Q: What does HSE12s give for rhombohedral AlCrF6 [R-3]?
A: The incompressibility is 35 GPa.

Task: estimate the PET-OMat-S (machine-learned potential) result for Li2Be2PSb [P4mm].
Answer: incompressibility 53 GPa

Task: estimate the HSE06+D3(BJ) result for triclinic GaHgBr4 [P-1].
Answer: incompressibility 13 GPa

Task: estimate the PBEsol result for monoclinic SnCdMgSe2S [Cm].
Answer: incompressibility 66 GPa